Computed values

Compound	Space group	Method	Index of refraction at 589 nm almost perpendicular to the ab-plane	Refractive index n along [010] at λ = 589 nm	Refractive index at 589 nm for light polarized at 6° to a
monoclinic Pu2LiNa3O6	No. 12	r²SCAN shifted to the HSE06 gap	1.82	2.06	2.17